Compound & System & Method & W off-centering distance d$_{off}$ [Å] \\
\hline
argutite (GeO$_{2}$) & tungsten replacing germanium (W$_{\mathrm{Ge}}$), charge +1, 1 unpaired electron & r²SCAN & 0.00 \\
4H-SiC & tungsten replacing carbon (W$_{\mathrm{C}}$), 4H polytype, hexagonal (h) C site, charge +2, W relaxed off the site, like an interstitial beside a vacancy & r²SCAN & 1.51 \\